First-principles data

We ran PBEsol on NbOI2-structured monolayer NbOCl2 (at -2% strain along the halogen-bridged axis with the other axis held, uniform polarization reversal at fixed lattice) (remark: not checked against measurements) and found that its switching barrier is 21.57 meV per 8-atom cell.
We ran r2SCAN on the NbOI2 monolayer (NbOI2 structure type) (at +2% strain along the metal-oxygen chain axis with the other axis held, uniform polarization reversal at fixed lattice) (remark: not checked against measurements) and found that its switching barrier is 98.44 meV per 8-atom cell.